Simulation summary

1. GaSe (gallium(II) selenide), sheet, two layers, parallel, Se over Se: LAK electron affinity χ 3.33 eV
2. ordered In0.5Ga0.5S, sheet, two layers, parallel, S over In: PBE+D3(BJ) (remark: doubtful) electron affinity χ 4.84 eV
3. SnS2 (tin(IV) sulfide), sheet, two layers, turned 180°, S over a deeper S: HSE06 hybrid DFT electron affinity χ 5.05 eV
4. CoO2 (cobalt(IV) oxide), sheet: LDA+U electron affinity χ 7.67 eV
5. GaS (gallium monosulfide), sheet, two layers, parallel, S over S: PBE+D3(BJ) electron affinity χ 3.79 eV
6. WS2 (tungsten disulphide), sheet, two layers, turned 180°, S over W: DFT (PBEsol) electron affinity χ 3.99 eV
7. GaTe (gallium(II) telluride), sheet, two layers, turned 180°, Te over a hollow: PBE+D3(BJ) electron affinity χ 3.94 eV
8. MoSe2 (molybdenum(IV) selenide), sheet, two layers, turned 180°, Se over Se: PBE+D3(BJ) electron affinity χ 3.87 eV
9. PbBr2 (lead dibromide), sheet: HSE06@PBE electron affinity χ 3.96 eV
10. WSeTe, sheet: HSE06 hybrid DFT (remark: doubtful) electron affinity χ 3.72 eV
11. CdCl2 (cadmium(II) chloride), sheet, two layers, turned 180°, Cl over Cl: SCAN electron affinity χ 4.00 eV
12. Bi2Se2Te, sheet: PBE+rVV10L electron affinity χ 4.76 eV
13. InTe, sheet, two layers, parallel, Te over Te: HSE06 hybrid DFT electron affinity χ 3.72 eV
14. InGaSe2, sheet: r²SCAN+D3(BJ) (remark: doubtful) electron affinity χ 4.12 eV
15. InS, sheet, two layers, parallel, S over S: optB88-vdW electron affinity χ 5.07 eV
16. WO2 (tungsten(IV) oxide), sheet: DFT (PBE) electron affinity χ 5.10 eV